DFT results

Crystal, Symmetry, Method, Magnetic moment [μ_B/atom], measured
KBa3IrO6, R-3c, DFT (r2SCAN), 0.00, -
CoPt, C2/m, DFT (r2SCAN), 1.22, "CoPt (tetragonal, P4/mmm): saturation moment per atom = 1.18 μB"
CeW2Si2C, P4/mmm, DFT (r2SCAN), 0.00, -
MnZn5, P4/mmm, DFT (r2SCAN), 0.57, -
Ba4Eu4Zn3PtO15, P63mc, DFT (r2SCAN), 0.89, -
Ag3IrBr7, Cm, r2SCAN+rVV10, 0.09, -
Rb2Pd2US4, C2/m, DFT (r2SCAN), 0.00, -
Sc8AuGa2, C2/m, DFT (r2SCAN), 0.00, -